We ran r2SCAN on an nitrogen vacancy with O added, close to the interface between SiO2 and Si3N4 (a-Si3N4 side of interface 1, d = 0.7 Å) (remark: one site in one model; shallow levels aren't counted) and found that its stable charge state q at EF = EV (amorphous Si3N4) is 1 e and its equilibrium defect charge in the n-type limit, EF = EC of amorphous Si3N4 is -1 e.